orthorhombic TiTlLiO3 [Cmcm, orthorhombic] by r2SCAN => electric field gradient Vzz at Li 0.052 ×10²¹ V/m², EFG asymmetry (Li) 0.36, magnitude of the Li quadrupole coupling constant 0.050 MHz, highest nuclear quadrupole resonance frequency of lithium 0.026 MHz, electric field gradient Vzz at Tl 13.4 ×10²¹ V/m², EFG asymmetry (Tl) 0.03
Hg3OCl4 [P213] by r2SCAN => B/G 2.84, speed of sound (longitudinal) 2.26 km/s, vt 1.11 km/s, Debye sound velocity vD 1.25 km/s, ΘD 126 K, theoretical minimum κL 0.29 W m⁻¹ K⁻¹
ZnSn2Se4 [C2] by r2SCAN+rVV10 => stiffness coefficient c11 50.6 GPa, stiffness coefficient c12 22.9 GPa, stiffness coefficient c13 17.5 GPa, stiffness coefficient c22 28.9 GPa, stiffness coefficient c23 26.1 GPa, stiffness coefficient c33 95.2 GPa
rhombohedral Ru3MnCu3CaO12 [R-3, rhombohedral] by r2SCAN+U => occupation n_2p per O atom 5.0, occupied O 2p band center relative to the Fermi level -4.68 eV
Y12Co5Sb [Immm] by r2SCAN => stiffness coefficient c11 102 GPa, stiffness coefficient c12 28.6 GPa, stiffness coefficient c13 40.9 GPa, stiffness coefficient c22 96.8 GPa, stiffness coefficient c23 34.7 GPa, stiffness coefficient c33 104 GPa
tetragonal NiMn2Hf3 [P4/mmm, tetragonal] by r2SCAN => Mn magnetic moment 0.10 μ_B
monoclinic Cu2K4Cs2O5 [C2/m, monoclinic] by r2SCAN shifted to the HSE06 gap => long-wavelength refractive index 1.87, clamped-ion dielectric permittivity ε(∞) 3.51, real refractive index (589 nm) 1.98, optical anisotropy Δn in the long-wavelength limit 0.378, birefringence (λ = 589 nm) 0.550, νd 8.9
monoclinic RuLaH5 [P21/m, monoclinic] by r2SCAN => electric field gradient Vzz at La 4.07 ×10²¹ V/m², EFG asymmetry (La) 0.34, magnitude of the La quadrupole coupling constant 20.3 MHz, highest nuclear quadrupole resonance frequency of lanthanum 4.29 MHz, electric field gradient Vzz at Ru -8.86 ×10²¹ V/m², EFG asymmetry (Ru) 0.37
orthorhombic Pb3MnLa5 [Pbcm, orthorhombic] by r2SCAN => average Bader charge of La 1.15 e, average Bader charge of Mn -0.59 e, average Bader charge of Pb -1.71 e
tetragonal AuRbH3 [I4/mmm, tetragonal] by r2SCAN => theoretical smallest direct gap 2.66 eV, theoretical fundamental gap including spin–orbit effects 2.58 eV
cubic PtVNb6 [Pm-3, cubic] by r2SCAN => CIELAB lightness 85, a* -1, colour coordinate b* 5, CIELAB chroma C* 5
orthorhombic C2H7N7 [Pnma, orthorhombic] by r2SCAN+rVV10 => occupation n_2p per C atom 2.6, C 2p-band center vs. VBM (occupied states) -4.36 eV, occupation n_1s per H atom 0.6, H 1s-band center vs. VBM (occupied states) -5.59 eV, occupation n_2p per N atom 3.5, N 2p-band center vs. VBM (occupied states) -3.89 eV
cubic ZnMgLaSr [F-43m, cubic] by r2SCAN => avg. Bader vol. (Sr) 22.0 Å³, avg. Bader vol. (La) 32.3 Å³, avg. Bader vol. (Mg) 31.7 Å³, avg. Bader vol. (Zn) 36.4 Å³
orthorhombic CoYCsS3 [Cmcm, orthorhombic] by r2SCAN+rVV10 => E above hull 0.0 meV per atom, E_coh 4.84 eV atom⁻¹, crystal density 3.96 g cm⁻³
orthorhombic Rh13Mn3 [Amm2, orthorhombic] by r2SCAN => slope of ln(magnetic moment) vs. ln(volume) 0.93, bulk modulus (K) 231 GPa
LaHBrCl [R3m] by r2SCAN+rVV10 shifted to the HSE06 gap => photon energy at which the direct absorption coefficient reaches 1 μm⁻¹ 5.25 eV, theoretical optical absorption onset relative to Eg 0.02 eV, photon energy at which the direct absorption coefficient reaches 10 μm⁻¹ 5.40 eV, direct contribution to the absorption coefficient at 589 nm 0.00 per μm, ideal PCE at 0.5 μm absorber thickness (direct transitions only) 0.0 %
trigonal SnMg2F6 [P-31m, trigonal] by r2SCAN => average Bader charge of Mg 1.79 e, average Bader charge of Sn 1.71 e, average Bader charge of F -0.88 e
triclinic VSb3P6O24 [P1, triclinic] by r2SCAN+U => B/G 1.37, speed of sound (longitudinal) 6.03 km/s, vt 3.66 km/s, Debye sound velocity vD 4.05 km/s, ΘD 511 K, theoretical minimum κL 1.3 W m⁻¹ K⁻¹
monoclinic V2CoS4 [C2/m, monoclinic] by r2SCAN => B/G 1.44, speed of sound (longitudinal) 6.04 km/s, vt 3.63 km/s, Debye sound velocity vD 4.01 km/s, ΘD 472 K, theoretical minimum κL 1.2 W m⁻¹ K⁻¹
Cu2NiSe3 [Cc] by r2SCAN => nearest-neighbour Ni–Se distance 2.29 Å, nearest-neighbour Cu–Se distance 2.36 Å
tetragonal IrZnSbO6 [P42nm, tetragonal] by r2SCAN => B/G 2.22, speed of sound (longitudinal) 6.52 km/s, vt 3.46 km/s, Debye sound velocity vD 3.87 km/s, ΘD 517 K, theoretical minimum κL 1.5 W m⁻¹ K⁻¹
monoclinic NbO2 [P21/c, monoclinic] by HSE06 => largest magnitude of the magnetisation integrated over one Nb-centred atomic sphere 0.40 μ_B
orthorhombic Sn3Te2S [Immm, orthorhombic] by r2SCAN+rVV10 => occupied Te 5p band center relative to the Fermi level -3.36 eV, occupation n_3p per S atom 4.6, occupied S 3p band center relative to the Fermi level -3.74 eV
CaHgF5 [C2/c] by HSE06 => theoretical energy gap 1.34 eV
trigonal RbFrSO4 [P3m1, trigonal] by r2SCAN => effective mass of conduction electrons within the a–b plane 0.43 mₑ, electron m* (∥ c) 0.42 mₑ
monoclinic C10H11F4N3O6 [C2, monoclinic] by r2SCAN+rVV10 => cell volume per atom 9.1 Å3/atom
monoclinic C4H12I5N [C2/c, monoclinic] by r2SCAN+rVV10 => electron DOS mass mde 1.8 mₑ, Nc at room temperature 6e+19 cm^-3, energy separation to the next conduction band 0.00 eV, hole effective mass 2.5 mₑ, effective hole mass for density of states calculations 4.8 mₑ, valence band effective density of states Nv at room temperature 2.6e+20 cm^-3
monoclinic W2VAlO8 [P2/c, monoclinic] by r2SCAN+U shifted to the HSE06 gap => theoretical optical absorption onset relative to Eg 0.14 eV, photon energy at which the direct absorption coefficient reaches 10 μm⁻¹ 2.07 eV, direct contribution to the absorption coefficient at 589 nm 12 per μm, ideal PCE at 0.5 μm absorber thickness (direct transitions only) 27.8 %
Zr3Ag [Imm2] by r2SCAN => bare conduction-electron plasma energy Ep 3.02 eV, smallest principal value of unscreened ħω_p 2.89 eV, energy of the lowest plasmon mode 14.33 eV, plasmonic FOM (−Re ε/Im ε) at 633 nm 0.20, total solar absorptance of an opaque surface 37 %, T_lum (film thickness 10 nm) 21 %
tetragonal CrLuO4 [I4122, tetragonal] by r2SCAN + spin-orbit coupling => Cr orbital magnetic moment (spin quantization axis along c) -0.012 μ_B, chromium orbital moment m_orb for S ∥ a -0.017 μ_B
cubic AuCu4Ti [F-43m, cubic] by r2SCAN => avg. Bader vol. (Ti) 10.4 Å³, avg. Bader vol. (Cu) 11.9 Å³, avg. Bader vol. (Au) 20.2 Å³
monoclinic Pd5Mg [C2/m, monoclinic] by r2SCAN => stiffness coefficient c11 237 GPa, stiffness coefficient c12 126 GPa, stiffness coefficient c13 110 GPa, stiffness coefficient c22 237 GPa, stiffness coefficient c23 108 GPa, stiffness coefficient c33 255 GPa